Simulation summary

According to r2SCAN, scheelite lutetium orthoniobate (space group No. 88) (+2.4% biaxial strain in the (001) plane) has a mean electron mass of 2.26 m_e.

At the PBEsol level, Al7Sb5As2 (space group R3m) shows a mean electron mass of 0.18 m_e.

At the TASK level, B8 magnesium telluride (+4.5% biaxial strain in the (0001) plane) shows a mean electron mass of 0.32 m_e.

According to rVV10, CH₃Cl (space group No. 14) (remark: doubtful: the cells may differ in a second way, such as a distortion that only some of them made, so their differences needn't come from the stated change) has a mean electron mass of 2.07 m_e.